Al$_8$Fe$_4$Y (I4/mmm, tetragonal)
functional: DFT (PBEsol)
unit-cell edge length a: 8.634 Å
unit-cell parameter c: 4.983 Å
expt.: a = 8.72, c = 5.04 Å (CeMn4Al8 type (ordered ThMn12), X-ray diffraction)

FeCuSe$_2$ (P4/nmm, tetragonal), $\mathrm{Co_{Cu}}$ center, dopant: Co, 25%
functional: rev-vdW-DF2
unit-cell edge length a: 3.671 Å
unit-cell parameter c: 11.07 Å
doped-site bond distance d$_{avg}$, averaged over the 8 nearest neighbours: 2.475 Å
ΔV/V (per-atom volumes): 0.103 %

MoSeTe (P6$_3$mc, hexagonal)
functional: rev-vdW-DF2
unit-cell edge length a: 3.425 Å
unit-cell parameter c: 13.54 Å
mass density: 7.303 g/cm³
⟨d$_{NN}$⟩: 2.612 Å
mean interlayer distance: 6.772 Å

GaBSb$_2$ (R3m, rhombohedral)
functional: DFT (PBE)
unit-cell edge length a: 4.044 Å
unit-cell parameter c: 20.20 Å
mass density: 5.643 g/cm³
⟨d$_{NN}$⟩: 2.397 Å
shortest interatomic distance d$_{min}$: 2.289 Å

NbW2Mo (P2/m), Hf substituting for Nb, under +1% of biaxial strain in the (001) plane (on the ordered crystal's own axes), 25% Hf
functional: DFT (PBEsol)
unit-cell edge length a: 2.772 Å
b lattice parameter: 4.544 Å
unit-cell parameter c: 5.235 Å
doped-site bond distance d$_{avg}$, averaged over the 8 nearest neighbours: 2.788 Å
ΔV/V (per-atom volumes): 0.407 %

Si2CGe (Pmn21), P substituting for C, 12.5% P
functional: DFT (PBEsol)
unit-cell edge length a: 3.500 Å
b lattice parameter: 7.168 Å
unit-cell parameter c: 4.882 Å
doped-site bond distance d$_{avg}$, averaged over the 4 nearest neighbours: 2.278 Å
ΔV/V (per-atom volumes): 4.168 %

VMgLiO$_4$ (Cmcm, orthorhombic), $\mathrm{Pt_{Li}}$ center, 1/4 substitution
functional: DFT (PBEsol)
unit-cell edge length a: 5.642 Å
b lattice parameter: 8.536 Å
unit-cell parameter c: 6.428 Å
doped-site bond distance d$_{avg}$, averaged over the 4 nearest neighbours: 2.068 Å
ΔV/V (per-atom volumes): 3.286 %

TaNb3PN3 (Pm), C substituting for N (site 2 of 3), 1 in 12
functional: r2SCAN meta-GGA
unit-cell edge length a: 5.315 Å
b lattice parameter: 3.050 Å
unit-cell parameter c: 5.996 Å
doped-site bond distance d$_{avg}$, averaged over the 6 nearest neighbours: 2.319 Å
ΔV/V (per-atom volumes): 0.331 %

In$_3$Se$_2$S (Cm, monoclinic)
functional: PBE+D3(BJ)
unit-cell edge length a: 20.03 Å
b lattice parameter: 3.975 Å
unit-cell parameter c: 9.387 Å
mass density: 5.278 g/cm³
⟨d$_{NN}$⟩: 2.594 Å
β (conventional cell): 115.9 degrees

InLiSe$_2$ (R3m, rhombohedral)
functional: DFT (PBE)
unit-cell edge length a: 4.230 Å
unit-cell parameter c: 20.93 Å
mass density: 4.297 g/cm³
⟨d$_{NN}$⟩: 2.551 Å
mean interatomic distance between indium and its 4 nearest neighbouring atoms: 2.664 Å
expt.: InLiSe2 (orthorhombic, Pna21): density 4.47 g/cm³

ordered Si$_{0.5}$Ge$_{0.5}$O$_2$ (P2$_1$, monoclinic)
functional: DFT (PBE)
unit-cell edge length a: 5.036 Å
b lattice parameter: 8.559 Å
unit-cell parameter c: 5.152 Å
mass density: 2.823 g/cm³
⟨d$_{NN}$⟩: 1.658 Å
β (conventional cell): 119.3 degrees

B20 NiSi (P2$_1$3, cubic), $\mathrm{Au_{Ni}}$ center, dopant: Au, 12.5%
functional: DFT (PBEsol)
unit-cell edge length a: 4.560 Å
doped-site bond distance d$_{avg}$, averaged over the 7 nearest neighbours: 2.604 Å
ΔV/V (per-atom volumes): 6.164 %

cuprite-type Ag$_2$O
functional: DFT (PBEsol)
unit-cell edge length a: 4.707 Å
mass density: 7.379 g/cm³
⟨d$_{NN}$⟩: 2.038 Å
shortest interatomic distance d$_{min}$: 2.038 Å
expt.: a = 4.74 Å (C3 (cuprite type), diffraction), density 7.143 g/cm³

NbHfC$_2$ (Pmmn, orthorhombic)
functional: DFT (PBE)
unit-cell edge length a: 3.220 Å
b lattice parameter: 4.570 Å
unit-cell parameter c: 6.454 Å

CuBaP (P6$_3$/mmc, hexagonal), $\mathrm{Zn_{Cu}}$ center, dopant: Zn, 12.5%
functional: DFT (PBE)
unit-cell edge length a: 4.209 Å
unit-cell parameter c: 9.390 Å
doped-site bond distance d$_{avg}$, averaged over the 3 nearest neighbours: 2.462 Å
ΔV/V (per-atom volumes): 0.652 %

GaInS$_3$ (C2/m, monoclinic)
functional: r2SCAN meta-GGA
unit-cell edge length a: 16.46 Å
b lattice parameter: 3.774 Å
unit-cell parameter c: 7.188 Å
mass density: 4.268 g/cm³
⟨d$_{NN}$⟩: 2.339 Å
β (conventional cell): 101.9 degrees

WZrLi$_2$O$_6$ (R3, rhombohedral), $\mathrm{Ta_{W}}$ center, 1/4 substitution
functional: DFT (PBEsol)
unit-cell edge length a: 5.179 Å
unit-cell parameter c: 13.93 Å
doped-site bond distance d$_{avg}$, averaged over the 6 nearest neighbours: 1.985 Å
ΔV/V (per-atom volumes): 0.713 %

Zn$_5$CdSe$_6$ (P3m1, trigonal)
functional: DFT-LDA
unit-cell edge length a: 3.971 Å
unit-cell parameter c: 19.72 Å
mass density: 5.631 g/cm³
⟨d$_{NN}$⟩: 2.426 Å
mean interatomic distance between zinc and its 4 nearest neighbouring atoms: 2.423 Å

MgCdHg2Se4 (Pmm2), Bi substituting for Se (next to 2 Cd and 2 Hg), 1 in 16
functional: r2SCAN meta-GGA
unit-cell edge length a: 4.353 Å
b lattice parameter: 8.707 Å
unit-cell parameter c: 6.130 Å
doped-site bond distance d$_{avg}$, averaged over the 4 nearest neighbours: 2.815 Å
ΔV/V (per-atom volumes): 1.686 %

Ni$_2$CoSi$_6$ (Immm, orthorhombic)
functional: DFT (PBEsol)
unit-cell edge length a: 3.782 Å
b lattice parameter: 5.333 Å
unit-cell parameter c: 11.35 Å

CrVO3 (R3c), Cd substituting for V, 1 in 8
functional: r2SCAN meta-GGA
unit-cell edge length a: 5.010 Å
unit-cell parameter c: 13.76 Å
doped-site bond distance d$_{avg}$, averaged over the 6 nearest neighbours: 2.239 Å
ΔV/V (per-atom volumes): 1.735 %

IrTaO$_4$ (Pmn2$_1$, orthorhombic), vanadium incorporated on the Ta sublattice, 1/4 substitution
functional: DFT (PBEsol)
unit-cell edge length a: 3.100 Å
b lattice parameter: 9.235 Å
unit-cell parameter c: 4.602 Å
doped-site bond distance d$_{avg}$, averaged over the 6 nearest neighbours: 2.021 Å
ΔV/V (per-atom volumes): -1.864 %

Sn2Si3C4Ge (Cm)
functional: r2SCAN meta-GGA
unit-cell edge length a: 5.920 Å
b lattice parameter: 3.420 Å
unit-cell parameter c: 14.45 Å

ordered Sn$_{0.5}$Si$_{0.5}$O$_2$ (C2, monoclinic)
functional: DFT (PBE)
unit-cell edge length a: 13.28 Å
b lattice parameter: 5.080 Å
unit-cell parameter c: 9.241 Å
mass density: 2.998 g/cm³
⟨d$_{NN}$⟩: 1.741 Å
β (conventional cell): 131.5 degrees